r2SCAN+rVV10 gives the (311) face of zinc-blende gallium(III) antimonide in F-43m a surface energy of 0.76 J/m².

DD-r2SCANH with spin-orbit coupling predicts that LaYO3 in R3c has an excess of the least direct gap over the band gap by DD-r2SCANH of 0.23 eV.